hexagonal LaPd2 (P6/mmm, No. 191) by PW91 -> density of states within about 0.2 eV of the Fermi level 0.600 states/eV per atom, mean Fermi velocity 4.293 10⁵ m/s
rock-salt strontium sulphide, ε_[001] = +0.5%, uniaxial by optB86b-vdW (remark: doubtful) -> mean electron mass 0.41 electron masses
half-Heusler titanium cobalt antimonide by GW (G₀W₀@PBE) -> theoretical smallest direct gap 2.151 eV
InGaAlN3 (P3m1), -2.4% biaxial strain in the (0001) plane, other dimensions held by DFT (PBE) -> energy relative to the unstrained cell 19.97 meV/atom, mean in-plane stress, positive in tension -10.36 GPa
tetragonal HfRuNiSi2 (I-4m2, No. 119) by DFT (PBEsol) -> lattice constant a 3.784 Å, lattice constant c 9.852 Å, density 9.285 g/cm³, mean distance to the nearest neighbour 2.422 Å
cubic MgAg2In (Fm-3m, No. 225) by PET-OMAD-S (machine-learned potential) (remark: without LO-TO splitting) -> top optical phonon 203 cm⁻¹
hexagonal lanthanum(III) oxide (P-3m1, No. 164), ε_[11-20] = +0.5%, uniaxial by PET-MAD-S 1.6 (machine-learned potential) -> mean lattice thermal conductivity at 300 K 3.012 W/(m K), lattice thermal conductivity across the c axis at 300 K 3.215 W/(m K), lattice thermal conductivity along the c axis at 300 K 2.607 W/(m K), mean lattice thermal conductivity at 300 K with a single isotope of each element 3.013 W/(m K)
tetragonal K2CaF4 (I4/mmm, No. 139) by DFT-LDA -> mean electron mass 0.56 electron masses